Cl_Se point defect in suspended monolayer 2H-WSe2
functional: r2SCAN+rVV10
q at EF = E_VBM + Eg/2: 1 e

a-InGaZnO4 (cooling rate 270 K/ps), O atom (bonded to 3 In and 1 Ga at 1.84 to 2.36 Å), quenched, defect-free, sample ID 4
functional: r2SCAN with semicore states
remark: such values missed their lab check; a learned potential made the glass
¹⁷O quadrupole coupling constant (C_Q): 2.59 MHz

amorphous HfO2 between TiN(001) electrodes with 5.2 more O per nm², H on O's site (2.6 Å into the amorphous HfO2 from the electrode's outer plane; nearest its centre are H at 0.0 Å, O at 1.0 Å and O at 1.9 Å) in a stack
functional: PBEsol on r2SCAN geometries
remark: atoms' shifts narrowly missed their lab check; one small model of the interface; the stack has a lower, rebuilt form; atoms move off their sites
initial-state Hf 4f XPS shift produced by the defect at a single atomic site 3.3 Å from its center: 0.17 eV
initial-state Ti 2p XPS shift produced by the defect at a single atomic site 3.4 Å from its center: 0.14 eV

aqueous reaction H3PO4 + Zr(OH)3(OSi(OH)3) → Si(OH)3(OP(O)(OH)2) + Zr(OH)4, undissociated species, c = 1 mol/L, pure H2O as implicit solvent only
functional: PBE0-D3(BJ)/SMD//B3LYP-D4
remark: checked against only a few measurements
free-energy change ΔG from reactants to products at 25 °C: 20.3 kJ mol⁻¹

amorphous TiO2 with 4.1 OH/nm², reaction C4H9S* + H2 → BuSH + H* at a full inhibitor layer of butanethiol (bound by BuSH + OH* → C4H9S* + H2O; 2.7 per nm²), 1.46 nm² of surface per supercell
functional: ωB97M-V//r2SCAN+rVV10
remark: r2SCAN+rVV10 missed its lab check on layers' densities and losses; one patch of a glass that a learned potential made
activation barrier from the adsorbed state: 0.98 eV
energy of the transition state with respect to the separated reactants: 0.87 eV
reaction energy from the separated reactants to the adsorbed products: 0.50 eV
ΔEr for non-interacting reactants going to non-interacting products: 1.62 eV
E_des of the gaseous product: 1.12 eV

Ir(111)-supported Rh6 cluster, minimum-energy configuration found, non-reacted with the surface
functional: RPBE
remark: the same calculation in r2SCAN+rVV10 missed its lab check; a larger cell may hold a lower, longer shape
energy gain per atom on clustering of isolated adatoms (positive if clustering is favorable): 0.52 eV
E_detach (one atom to an isolated adatom): 0.89 eV
formation energy per atom with respect to bulk metal: 0.49 eV
E_bind per atom, free-atom reference (positive = stable): 4.49 eV
energy to split into supported clusters of 4 and 2 atoms: 1.28 eV
energy to split into supported clusters of 3 and 3 atoms: 1.16 eV

free-standing (011) slab of polar orthorhombic (Pca21) ZrO2 with 12 cation layers, P along c, adsorption of 1 OH⁻ on the P+ surface and 1 H⁺ on the P− surface per 38 Å²
functional: r2SCAN+rVV10
remark: not checked against measurements
avg. bond length (cation layer no. 7 from the +P surface): 2.148 angstrom
avg. bond length (cation layer no. 8 from the +P surface): 2.148 angstrom
avg. bond length (cation layer no. 9 from the +P surface): 2.147 angstrom
avg. bond length (cation layer no. 10 from the +P surface): 2.146 angstrom
avg. bond length (cation layer no. 11 from the +P surface): 2.154 angstrom
avg. bond length (cation layer no. 12 from the +P surface): 2.095 angstrom

clean α-Al2O3(0001) surface, surface O atom (bonded to 5 Al; 2.2 Å below the adsorbate-free surface's top heavy atom; one of 2 alike) beside the adsorbed product of the step HfCl4 → HfCl3* + Cl*, surface concentration Γ = 0.73 nm⁻²
functional: r2SCAN ΔSCF on r2SCAN+rVV10 geometries
remark: its lab check passed, but had no case like this; the product may have lower forms
O 1s XPS binding energy referred to the vacuum level of the surface before adsorption and calibrated to a single measured peak: 535.89 eV
O 1s binding energy shift relative to the substrate peak: 0.56 eV
initial-state term of ΔEB(O 1s) relative to the substrate line: 0.62 eV
final-state term of ΔEB(O 1s) relative to the substrate peak: -0.06 eV

cubic BN, substitutional tungsten impurity at the boron site, at the chemical-potential limit giving the lowest formation energy, Δμ(W) = 0 eV, Δμ(B) = -1.6 eV (elemental references)
functional: r2SCAN with HSE06 band edges
remark: not converged with the cell's size; an unsure finite-size correction; not checked against measurements
ΔEf(q = +3) with the Fermi energy at the VBM: 5.43 eV
ΔEf(q = +2) with the Fermi energy at the VBM: 5.70 eV

gaseous AlMeI2, name: diiodo(methyl)aluminium
functional: r2SCAN-D4//ωB97X-D3(BJ)
remark: not checked against measurements
EA_ad: 1.33 eV
anion vertical electron detachment energy (VEDE): 2.24 eV

the gas-phase dissociative electron attachment e⁻ + BMeBr2 → BMeBr⁻ + Br
functional: ωB97M-V//ωB97X-D3(BJ)
remark: not checked against measurements
thermochemical threshold at 0 K: 3.52 eV

TiAlN2 (#141), interstitial sodium, alloy with an ordered atomic arrangement
functional: DFT (r2SCAN)
remark: not checked against measurements; a lower, disordered structure isn't counted; it pushes an atom of Al off its site
dissolution energy of Na, referenced to bulk Na: 9.32 eV

formation of the loosely bound complex CH2FCH2⁻ and a free F atom by DEA to CH2FCH2F in the gas phase, parent molecule: 1,2-difluoroethane
functional: r2SCAN-D4//ωB97X-D3(BJ)
remark: not checked against measurements
thermochemical threshold at 0 K: 3.04 eV

Ta in place of one Zr atom 4.3 Å below the Si-terminated ZrSi2(021) surface, axes c < a < b
functional: rev-vdW-DF2
h_Ta above the clean-surface top atomic plane: -4.37 angstrom
Ta offset from the lattice site: 0.07 angstrom
nearest Ta–Si separation: 2.67 angstrom
Bader net atomic charge Q(Ta): 0.91 e
largest atomic displacement in the host lattice: 0.09 angstrom

the aqueous cleavage of the Si-N bond of Si(NH2)(OH)2-NH2 (a cluster model of silicon nitride) by F⁻, 3 further explicit waters, etchant at 1 mol/L, associative path
functional: DLPNO-CCSD(T)/CBS//B3LYP-D4 plus ωB97M-V/SMD solvation
remark: this method missed its lab check
G_rel of the reactant complex (RC) at 25 °C, with the infinitely separated reactants set to zero: 24.8 kJ mol⁻¹
Gibbs energy of activation Δ‡G for TS1 measured from the isolated reactants (formation of the Si-F bond, 25 °C): 63.8 kJ mol⁻¹
Gibbs free energy of the first intermediate (adduct) relative to the separated reactants at 25 °C: 35.7 kJ mol⁻¹
Gibbs free energy of the second transition state (H transfer) relative to the separated reactants at 25 °C: 50.8 kJ mol⁻¹
Gibbs free energy of the second intermediate (adduct) relative to the separated reactants at 25 °C: 34.5 kJ mol⁻¹
G(INT3, adduct) − G(separated reactants) at 25 °C: 28.0 kJ mol⁻¹

TaCl5 + CH3OH → Ta(CH3O)Cl4 + HCl (gas-phase protonolysis)
functional: transition-state theory with Eckart tunneling on CCSD(T)//ωB97X-D3(BJ)
remark: the same calculation in ωB97M-V missed its lab check on rates; overstated, as the saddle lies below the reactants; its basis overbinds saddles with such heavy atoms, so the barrier is probably too low
log₁₀ of the rate coefficient in cm³ molecule⁻¹ s⁻¹ at 100 °C in the high-pressure limit: -12.3
log₁₀ of the rate coefficient in cm³ molecule⁻¹ s⁻¹ at 200 °C in the high-pressure limit: -12.6
log₁₀ of the rate coefficient in cm³ molecule⁻¹ s⁻¹ at 300 °C in the high-pressure limit: -12.8
log₁₀ of the rate coefficient in cm³ molecule⁻¹ s⁻¹ at 400 °C in the high-pressure limit: -12.9